Relaxed structures from a DFT study of H2O adsorbed on Mo(321) precovered with 1.2 PhEt per nm²

They can include metastable forms and reference structures, such as a clean host or a free molecule. Learned potentials proposed many of the starting structures, and made any amorphous part.

A slab (C16H22Mo99O), relaxed in rev-vdW-DF2 with the first 45 atoms held:
138
Lattice="13.6343 0 0 -5.9991 12.2436 0 0 0 27.5" pbc="T T F"
Mo 0 0 6
Mo 2.363 1.36 6
Mo 4.727 2.721 6
Mo 7.09 4.081 6
Mo 9.453 5.442 6
Mo -1.818 6.802 6
Mo 0.545 8.162 6
Mo 2.909 9.523 6
Mo 5.272 10.883 6
Mo 9.271 0.291 6.841
Mo 11.635 1.652 6.841
Mo 0.364 3.012 6.841
Mo 2.727 4.373 6.841
Mo 5.09 5.733 6.841
Mo 7.453 7.093 6.841
Mo -3.818 8.454 6.841
Mo -1.454 9.814 6.841
Mo 0.909 11.175 6.841
Mo 4.908 0.583 7.683
Mo 7.272 1.943 7.683
Mo 9.635 3.304 7.683
Mo -1.636 4.664 7.683
Mo 0.727 6.025 7.683
Mo 3.09 7.385 7.683
Mo 5.454 8.745 7.683
Mo 7.817 10.106 7.683
Mo -3.454 11.466 7.683
Mo 0.545 0.875 8.525
Mo 2.909 2.235 8.525
Mo 5.272 3.595 8.525
Mo 7.635 4.956 8.525
Mo 9.998 6.316 8.525
Mo -1.272 7.677 8.525
Mo 1.091 9.037 8.525
Mo 3.454 10.397 8.525
Mo 5.817 11.758 8.525
Mo 9.817 1.166 9.366
Mo 12.18 2.526 9.366
Mo 0.909 3.887 9.366
Mo 3.272 5.247 9.366
Mo 5.636 6.608 9.366
Mo 7.999 7.968 9.366
Mo -3.272 9.328 9.366
Mo -0.909 10.689 9.366
Mo 1.454 12.049 9.366
Mo 3.092 0.118 10.206
Mo 5.458 1.474 10.213
Mo 7.826 2.828 10.212
Mo 10.19 4.194 10.206
Mo -1.081 5.554 10.227
Mo 1.274 6.922 10.22
Mo 3.635 8.279 10.223
Mo 5.999 9.637 10.224
Mo -5.269 11 10.212
Mo 12.38 0.408 11.039
Mo -3.064 7.213 11.032
Mo 4.018 11.288 11.043
Mo 1.105 1.775 11.09
Mo 3.482 3.141 11.063
Mo 5.849 4.501 11.063
Mo 8.22 5.855 11.071
Mo -0.708 8.58 11.052
Mo 1.639 9.939 11.103
Mo 8.002 0.681 11.889
Mo 10.384 2.043 11.872
Mo -0.89 3.421 11.927
Mo 1.487 4.8 11.907
Mo 3.846 6.162 11.902
Mo 6.201 7.508 11.897
Mo 8.553 8.854 11.876
Mo -2.713 10.214 11.861
Mo -0.361 11.602 11.92
Mo 6.584 10.489 12.744
Mo 3.649 0.995 12.775
Mo 6.052 2.335 12.777
Mo 8.392 3.685 12.763
Mo 10.754 5.106 12.76
Mo -0.511 6.419 12.764
Mo 1.819 7.795 12.778
Mo 4.199 9.172 12.768
Mo -4.732 11.862 12.768
Mo 1.656 2.618 13.5
Mo 3.983 3.964 13.477
Mo 6.325 5.299 13.483
Mo 8.68 6.684 13.464
Mo -2.552 8.13 13.498
Mo 2.157 10.808 13.465
Mo 4.558 12.214 13.531
Mo 12.896 1.2 13.644
Mo -0.21 9.411 13.666
Mo 10.859 3.055 14.244
Mo -0.292 4.224 14.247
Mo 2.034 5.611 14.237
Mo 4.38 6.958 14.217
Mo 6.753 8.306 14.221
Mo -2.249 11.143 14.248
Mo 6.235 0.251 14.315
Mo 8.596 1.485 14.322
Mo -4.534 9.622 14.298
C 11.764 0.216 15.612
H 4.421 1.661 15.611
C -1.372 8.211 15.596
C 10.323 0.533 15.841
H -1.116 7.159 15.766
C -2.795 8.55 15.821
H 6.04 11.423 15.836
C 12.827 1.192 15.864
H 5.76 2.347 15.949
C -0.286 9.152 15.864
O 5.284 1.496 16.084
C -1.249 2.586 16.054
H 1.285 7.711 16.14
C -0.695 10.544 16.071
C 9.989 1.923 16.222
C -3.115 9.945 16.196
H -5.205 12.043 16.174
H -3.378 7.756 16.299
C 11.037 2.887 16.446
H -0.463 3.283 16.427
C -2.044 10.886 16.428
H 0.096 11.218 16.447
H 3.777 11.981 16.36
H 1.235 1.476 16.476
H 1.772 9.372 16.457
C 0.425 0.736 16.625
C 0.942 8.656 16.603
H 9.051 2.097 16.774
H -4.038 10.118 16.773
H 10.806 3.841 16.924
H -2.237 11.817 16.967
C 0.147 0.545 18.121
C 0.671 8.447 18.098
H -0.13 7.708 18.252
H 7.004 12.026 18.282
H -0.201 1.48 18.585
H 1.574 8.083 18.612
H 0.359 9.386 18.58
H 1.056 0.222 18.653

A slab (C16H22Mo99O), relaxed in rev-vdW-DF2 with the first 45 atoms held:
138
Lattice="13.6343 0 0 -5.9991 12.2436 0 0 0 27.5" pbc="T T F"
Mo 0 0 6
Mo 2.363 1.36 6
Mo 4.727 2.721 6
Mo 7.09 4.081 6
Mo 9.453 5.442 6
Mo -1.818 6.802 6
Mo 0.545 8.162 6
Mo 2.909 9.523 6
Mo 5.272 10.883 6
Mo 9.271 0.291 6.841
Mo 11.635 1.652 6.841
Mo 0.364 3.012 6.841
Mo 2.727 4.373 6.841
Mo 5.09 5.733 6.841
Mo 7.453 7.093 6.841
Mo -3.818 8.454 6.841
Mo -1.454 9.814 6.841
Mo 0.909 11.175 6.841
Mo 4.908 0.583 7.683
Mo 7.272 1.943 7.683
Mo 9.635 3.304 7.683
Mo -1.636 4.664 7.683
Mo 0.727 6.025 7.683
Mo 3.09 7.385 7.683
Mo 5.454 8.745 7.683
Mo 7.817 10.106 7.683
Mo -3.454 11.466 7.683
Mo 0.545 0.875 8.525
Mo 2.909 2.235 8.525
Mo 5.272 3.595 8.525
Mo 7.635 4.956 8.525
Mo 9.998 6.316 8.525
Mo -1.272 7.677 8.525
Mo 1.091 9.037 8.525
Mo 3.454 10.397 8.525
Mo 5.817 11.758 8.525
Mo 9.817 1.166 9.366
Mo 12.18 2.526 9.366
Mo 0.909 3.887 9.366
Mo 3.272 5.247 9.366
Mo 5.636 6.608 9.366
Mo 7.999 7.968 9.366
Mo -3.272 9.328 9.366
Mo -0.909 10.689 9.366
Mo 1.454 12.049 9.366
Mo 3.092 0.117 10.208
Mo 5.457 1.474 10.211
Mo 7.825 2.829 10.212
Mo 10.191 4.196 10.206
Mo -1.083 5.556 10.228
Mo 1.272 6.922 10.221
Mo 3.633 8.279 10.223
Mo 5.999 9.638 10.223
Mo -5.266 10.999 10.21
Mo 12.386 0.406 11.04
Mo -3.059 7.214 11.033
Mo 4.018 11.288 11.042
Mo 1.11 1.776 11.088
Mo 3.484 3.141 11.062
Mo 5.849 4.503 11.063
Mo 8.221 5.859 11.073
Mo -0.707 8.583 11.06
Mo 1.64 9.939 11.099
Mo 8.003 0.682 11.884
Mo 10.385 2.043 11.867
Mo -0.889 3.417 11.929
Mo 1.487 4.799 11.905
Mo 3.841 6.163 11.905
Mo 6.191 7.504 11.893
Mo 8.553 8.855 11.874
Mo -2.717 10.217 11.867
Mo -0.358 11.604 11.917
Mo 6.577 10.485 12.735
Mo 3.652 0.994 12.778
Mo 6.054 2.335 12.777
Mo 8.396 3.69 12.758
Mo 10.75 5.103 12.765
Mo -0.512 6.41 12.768
Mo 1.816 7.797 12.782
Mo 4.193 9.175 12.767
Mo -4.724 11.852 12.783
Mo 1.653 2.619 13.499
Mo 3.987 3.963 13.478
Mo 6.323 5.296 13.481
Mo 8.685 6.7 13.458
Mo -2.559 8.128 13.499
Mo 2.147 10.813 13.463
Mo 4.566 12.22 13.534
Mo 12.905 1.192 13.623
Mo -0.2 9.422 13.654
Mo 10.86 3.058 14.246
Mo -0.292 4.219 14.25
Mo 2.038 5.609 14.235
Mo 4.367 6.959 14.227
Mo 6.713 8.286 14.196
Mo 6.242 0.275 14.321
Mo 8.594 1.487 14.315
Mo -4.527 9.685 14.319
Mo -2.211 11.151 14.252
C 11.761 0.273 15.645
H 4.419 1.635 15.638
C -1.447 8.157 15.659
C 10.315 0.563 15.843
H -1.204 7.099 15.791
C -2.847 8.534 15.847
C 12.762 1.3 15.862
C -0.37 9.098 15.873
H 6.066 11.491 15.873
H 5.755 2.329 15.971
O 5.285 1.474 16.105
C 12.315 2.678 16.107
C 9.954 1.955 16.212
H 0.613 8.722 16.17
C -3.166 9.945 16.196
H 8.231 10.002 16.19
C -0.716 10.474 16.153
H 0.104 1 16.257
H -3.47 7.748 16.284
C -2.064 10.859 16.444
H 3.773 12.008 16.363
C 10.956 2.962 16.475
H -0.547 3.382 16.491
H 0.086 11.133 16.517
H 8.991 2.108 16.734
H 9.581 4.548 16.928
H -2.356 5.032 16.938
C -4.495 10.246 16.859
H -4.57 11.331 17.029
H -2.247 11.786 16.994
C 10.59 4.219 17.229
H 8.85 8.384 17.971
C 8.873 9.468 18.151
H 7.906 9.758 18.586
C 10.648 4.005 18.749
H -3.97 9.677 18.887
H 9.95 3.215 19.063
H 11.659 3.708 19.066
H 10.38 4.929 19.283

A slab (C16H22Mo99O), relaxed in rev-vdW-DF2 with the first 45 atoms held:
138
Lattice="13.6343 0 0 -5.9991 12.2436 0 0 0 27.5" pbc="T T F"
Mo 0 0 6
Mo 2.363 1.36 6
Mo 4.727 2.721 6
Mo 7.09 4.081 6
Mo 9.453 5.442 6
Mo -1.818 6.802 6
Mo 0.545 8.162 6
Mo 2.909 9.523 6
Mo 5.272 10.883 6
Mo 9.271 0.291 6.841
Mo 11.635 1.652 6.841
Mo 0.364 3.012 6.841
Mo 2.727 4.373 6.841
Mo 5.09 5.733 6.841
Mo 7.453 7.093 6.841
Mo -3.818 8.454 6.841
Mo -1.454 9.814 6.841
Mo 0.909 11.175 6.841
Mo 4.908 0.583 7.683
Mo 7.272 1.943 7.683
Mo 9.635 3.304 7.683
Mo -1.636 4.664 7.683
Mo 0.727 6.025 7.683
Mo 3.09 7.385 7.683
Mo 5.454 8.745 7.683
Mo 7.817 10.106 7.683
Mo -3.454 11.466 7.683
Mo 0.545 0.875 8.525
Mo 2.909 2.235 8.525
Mo 5.272 3.595 8.525
Mo 7.635 4.956 8.525
Mo 9.998 6.316 8.525
Mo -1.272 7.677 8.525
Mo 1.091 9.037 8.525
Mo 3.454 10.397 8.525
Mo 5.817 11.758 8.525
Mo 9.817 1.166 9.366
Mo 12.18 2.526 9.366
Mo 0.909 3.887 9.366
Mo 3.272 5.247 9.366
Mo 5.636 6.608 9.366
Mo 7.999 7.968 9.366
Mo -3.272 9.328 9.366
Mo -0.909 10.689 9.366
Mo 1.454 12.049 9.366
Mo 3.095 0.113 10.219
Mo 5.457 1.476 10.211
Mo 7.82 2.838 10.205
Mo 10.186 4.198 10.218
Mo -1.082 5.549 10.216
Mo 1.28 6.915 10.209
Mo 3.641 8.272 10.225
Mo 5.997 9.643 10.217
Mo -5.273 10.998 10.214
Mo 1.113 1.77 11.046
Mo 3.469 3.131 11.039
Mo 1.662 9.934 11.041
Mo 4.016 11.296 11.043
Mo 12.365 0.416 11.093
Mo 5.832 4.495 11.087
Mo 8.212 5.86 11.065
Mo -3.063 7.223 11.068
Mo -0.691 8.582 11.074
Mo 8.018 0.687 11.866
Mo 10.37 2.069 11.926
Mo -0.899 3.412 11.889
Mo 1.479 4.767 11.876
Mo 3.833 6.143 11.928
Mo 6.214 7.517 11.903
Mo 8.56 8.866 11.886
Mo -2.711 10.232 11.908
Mo -0.355 11.571 11.88
Mo 3.677 0.963 12.745
Mo -4.726 11.882 12.731
Mo 5.99 2.342 12.767
Mo 8.38 3.723 12.772
Mo 10.778 5.051 12.795
Mo -0.522 6.413 12.758
Mo 1.838 7.832 12.766
Mo 4.211 9.137 12.762
Mo 6.538 10.516 12.78
Mo 12.908 1.276 13.467
Mo 6.377 5.343 13.489
Mo 8.715 6.681 13.48
Mo -2.587 8.043 13.48
Mo -0.238 9.425 13.475
Mo 2.178 10.864 13.526
Mo 1.642 2.689 13.561
Mo 3.987 3.921 13.64
Mo 4.522 12.095 13.65
Mo 8.466 1.666 14.244
Mo 1.943 5.789 14.244
Mo 4.428 6.957 14.241
Mo 6.766 8.341 14.241
Mo -4.581 9.644 14.23
Mo 6.194 0.103 14.315
Mo 10.971 2.871 14.262
Mo -0.319 4.213 14.325
Mo -2.138 11.101 14.252
C 2.865 3 15.633
C 3.385 11.069 15.611
H -4.31 12.138 15.55
H 3.662 10.031 15.823
C 1.945 11.383 15.84
H 3.164 1.976 15.881
C 1.419 3.303 15.863
C 3.917 3.993 15.866
O -3.767 11.389 15.934
C 4.449 12.043 15.864
C 10.002 1.197 16.04
C 3.46 5.383 16.059
C 7.607 0.528 16.224
H 5.532 2.616 16.182
C 1.073 4.694 16.23
H 6.039 10.637 16.218
C 8.654 1.495 16.441
H 10.788 1.898 16.409
H 0.878 2.518 16.405
H 4.238 6.09 16.431
H 1.396 10.585 16.352
H 12.486 0.077 16.484
H 5.963 4.298 16.465
C 2.11 5.667 16.455
C 5.159 3.555 16.624
C 5.671 11.59 16.642
H 6.675 0.691 16.788
H 0.123 4.869 16.762
H 8.425 2.452 16.918
H 1.863 6.63 16.909
H -3.689 11.482 16.906
C 4.893 3.377 18.125
C 5.379 11.431 18.139
H 4.119 2.613 18.3
H 4.588 10.683 18.306
H 11.039 0.136 18.583
H 4.543 4.316 18.582
H 5.807 3.064 18.653
H 6.277 11.101 18.684

A slab (C16H22Mo99O), relaxed in rev-vdW-DF2 with the first 45 atoms held:
138
Lattice="13.6343 0 0 -5.9991 12.2436 0 0 0 27.5" pbc="T T F"
Mo 0 0 6
Mo 2.363 1.36 6
Mo 4.727 2.721 6
Mo 7.09 4.081 6
Mo 9.453 5.442 6
Mo -1.818 6.802 6
Mo 0.545 8.162 6
Mo 2.909 9.523 6
Mo 5.272 10.883 6
Mo 9.271 0.291 6.841
Mo 11.635 1.652 6.841
Mo 0.364 3.012 6.841
Mo 2.727 4.373 6.841
Mo 5.09 5.733 6.841
Mo 7.453 7.093 6.841
Mo -3.818 8.454 6.841
Mo -1.454 9.814 6.841
Mo 0.909 11.175 6.841
Mo 4.908 0.583 7.683
Mo 7.272 1.943 7.683
Mo 9.635 3.304 7.683
Mo -1.636 4.664 7.683
Mo 0.727 6.025 7.683
Mo 3.09 7.385 7.683
Mo 5.454 8.745 7.683
Mo 7.817 10.106 7.683
Mo -3.454 11.466 7.683
Mo 0.545 0.875 8.525
Mo 2.909 2.235 8.525
Mo 5.272 3.595 8.525
Mo 7.635 4.956 8.525
Mo 9.998 6.316 8.525
Mo -1.272 7.677 8.525
Mo 1.091 9.037 8.525
Mo 3.454 10.397 8.525
Mo 5.817 11.758 8.525
Mo 9.817 1.166 9.366
Mo 12.18 2.526 9.366
Mo 0.909 3.887 9.366
Mo 3.272 5.247 9.366
Mo 5.636 6.608 9.366
Mo 7.999 7.968 9.366
Mo -3.272 9.328 9.366
Mo -0.909 10.689 9.366
Mo 1.454 12.049 9.366
Mo 3.095 0.116 10.211
Mo 5.457 1.479 10.205
Mo 7.822 2.837 10.216
Mo 10.19 4.19 10.213
Mo -1.083 5.556 10.208
Mo 1.276 6.913 10.227
Mo 3.635 8.282 10.218
Mo 6.001 9.637 10.219
Mo -5.269 10.998 10.223
Mo 12.381 0.406 11.041
Mo 1.108 1.769 11.039
Mo -0.712 8.576 11.049
Mo 1.653 9.936 11.045
Mo 3.47 3.137 11.087
Mo 5.847 4.504 11.066
Mo 8.209 5.857 11.063
Mo -3.049 7.22 11.068
Mo 4.005 11.297 11.094
Mo 8.006 0.713 11.927
Mo 10.371 2.051 11.886
Mo -0.886 3.404 11.872
Mo 1.472 4.784 11.925
Mo 3.849 6.16 11.908
Mo 6.206 7.521 11.903
Mo 8.574 8.87 11.898
Mo -2.712 10.218 11.882
Mo -0.344 11.574 11.866
Mo -4.689 11.856 12.738
Mo 3.63 0.982 12.763
Mo 6.019 2.366 12.775
Mo 8.418 3.694 12.796
Mo 10.749 5.047 12.76
Mo -0.524 6.466 12.766
Mo 1.844 7.781 12.761
Mo 4.176 9.16 12.778
Mo 6.559 10.526 12.766
Mo 12.909 1.331 13.539
Mo 4.013 3.979 13.49
Mo 6.343 5.316 13.487
Mo 8.675 6.668 13.455
Mo -2.578 8.053 13.53
Mo -0.187 9.516 13.524
Mo 4.54 12.166 13.459
Mo 1.628 2.557 13.636
Mo 2.156 10.742 13.649
Mo 6.106 0.307 14.247
Mo -0.41 4.41 14.245
Mo 2.062 5.591 14.245
Mo 4.392 6.974 14.233
Mo 6.731 8.315 14.22
Mo -4.53 9.702 14.208
Mo 8.608 1.521 14.264
Mo 10.958 2.856 14.332
Mo -2.168 11.023 14.306
H -2.168 6.353 15.443
C 0.5 1.586 15.617
C 1.027 9.698 15.617
H 0.778 0.551 15.842
O -2.405 7.264 15.771
H 1.302 8.658 15.82
C -0.409 10.014 15.837
C 12.695 1.901 15.852
C 1.559 2.566 15.859
C 2.092 10.67 15.863
C 1.115 3.961 16.046
H -3.347 7.198 16.041
C 1.649 12.066 16.041
H 3.164 1.18 16.17
C -1.275 3.288 16.239
H 3.681 9.261 16.204
C -0.745 11.399 16.226
H -0.978 9.209 16.314
C 6.3 0.122 16.442
H 8.434 0.522 16.411
H 12.146 1.104 16.365
H 1.901 4.658 16.417
H 3.606 2.859 16.458
C -0.23 4.257 16.456
H 4.146 10.939 16.454
C 2.797 2.12 16.616
C 3.325 10.218 16.626
H 11.423 3.455 16.795
H -1.678 11.56 16.791
H 6.074 1.075 16.929
H -0.452 5.198 16.964
C 2.528 1.938 18.115
C 3.051 10.07 18.128
H 1.752 1.176 18.285
H 2.259 9.327 18.31
H 3.44 1.621 18.644
H 2.181 2.877 18.575
H 2.723 11.023 18.569
H 3.956 9.741 18.66

A slab (C16H20Mo99), relaxed in rev-vdW-DF2 with the first 45 atoms held:
135
Lattice="13.6343 0 0 -5.9991 12.2436 0 0 0 27.5" pbc="T T F"
Mo 0 0 6
Mo 2.363 1.36 6
Mo 4.727 2.721 6
Mo 7.09 4.081 6
Mo 9.453 5.442 6
Mo -1.818 6.802 6
Mo 0.545 8.162 6
Mo 2.909 9.523 6
Mo 5.272 10.883 6
Mo 9.271 0.291 6.841
Mo 11.635 1.652 6.841
Mo 0.364 3.012 6.841
Mo 2.727 4.373 6.841
Mo 5.09 5.733 6.841
Mo 7.453 7.093 6.841
Mo -3.818 8.454 6.841
Mo -1.454 9.814 6.841
Mo 0.909 11.175 6.841
Mo 4.908 0.583 7.683
Mo 7.272 1.943 7.683
Mo 9.635 3.304 7.683
Mo -1.636 4.664 7.683
Mo 0.727 6.025 7.683
Mo 3.09 7.385 7.683
Mo 5.454 8.745 7.683
Mo 7.817 10.106 7.683
Mo -3.454 11.466 7.683
Mo 0.545 0.875 8.525
Mo 2.909 2.235 8.525
Mo 5.272 3.595 8.525
Mo 7.635 4.956 8.525
Mo 9.998 6.316 8.525
Mo -1.272 7.677 8.525
Mo 1.091 9.037 8.525
Mo 3.454 10.397 8.525
Mo 5.817 11.758 8.525
Mo 9.817 1.166 9.366
Mo 12.18 2.526 9.366
Mo 0.909 3.887 9.366
Mo 3.272 5.247 9.366
Mo 5.636 6.608 9.366
Mo 7.999 7.968 9.366
Mo -3.272 9.328 9.366
Mo -0.909 10.689 9.366
Mo 1.454 12.049 9.366
Mo 3.094 0.117 10.206
Mo 5.459 1.477 10.217
Mo 7.825 2.829 10.214
Mo 10.191 4.197 10.207
Mo -1.085 5.553 10.224
Mo 1.273 6.922 10.216
Mo 3.636 8.277 10.219
Mo 6.001 9.639 10.224
Mo -5.266 10.998 10.211
Mo 12.382 0.408 11.04
Mo -3.059 7.217 11.042
Mo -0.707 8.576 11.047
Mo 4.019 11.291 11.043
Mo 1.111 1.776 11.085
Mo 3.486 3.143 11.065
Mo 5.847 4.5 11.068
Mo 8.22 5.86 11.071
Mo 1.645 9.94 11.092
Mo 8.008 0.694 11.883
Mo 10.385 2.047 11.872
Mo -0.893 3.42 11.928
Mo 1.488 4.801 11.905
Mo 3.844 6.158 11.908
Mo 6.193 7.506 11.896
Mo 8.557 8.858 11.88
Mo -2.712 10.21 11.873
Mo -0.355 11.592 11.93
Mo 6.578 10.489 12.735
Mo 3.654 1.008 12.775
Mo 6.054 2.329 12.796
Mo 8.389 3.695 12.758
Mo 10.745 5.113 12.77
Mo -0.516 6.41 12.762
Mo 1.811 7.802 12.784
Mo 4.192 9.175 12.766
Mo -4.734 11.862 12.773
Mo 1.645 2.626 13.49
Mo 3.989 3.957 13.485
Mo 6.325 5.302 13.48
Mo 8.685 6.708 13.462
Mo -2.552 8.149 13.538
Mo 2.175 10.813 13.459
Mo 4.554 12.224 13.547
Mo 12.901 1.201 13.619
Mo -0.202 9.369 13.632
Mo 10.851 3.071 14.245
Mo -0.302 4.235 14.245
Mo 2.033 5.619 14.231
Mo 4.361 6.959 14.227
Mo 6.72 8.296 14.195
Mo -2.24 11.222 14.246
Mo 6.239 0.161 14.27
Mo 8.587 1.496 14.321
Mo -4.513 9.677 14.328
C 11.76 0.306 15.65
C -1.355 8.405 15.654
C 10.313 0.591 15.852
C 12.755 1.342 15.858
H -1.049 7.376 15.863
C -2.799 8.695 15.855
C -0.344 9.421 15.869
H 6.071 11.528 15.888
C -1.332 2.718 16.108
C -0.784 10.801 16.099
C 9.946 1.983 16.218
H 0.633 9.109 16.25
H 8.219 10.003 16.195
C -3.178 10.081 16.238
H 0.1 1.049 16.252
H -3.335 7.883 16.358
H 3.776 12.036 16.376
C 10.942 2.994 16.479
H -0.563 3.425 16.491
C -2.147 11.063 16.466
H -0.017 11.505 16.487
H 8.977 2.138 16.729
H 9.559 4.578 16.911
H -2.379 5.07 16.921
C -4.536 10.307 16.873
H -2.41 12.017 16.934
H -4.681 11.387 17.032
C 10.569 4.257 17.219
H 8.906 8.441 18
C 8.863 9.526 18.17
H 7.873 9.763 18.588
C 10.621 4.058 18.741
H -4.005 9.789 18.914
H 9.922 3.27 19.059
H 11.63 3.765 19.066
H 10.349 4.986 19.265
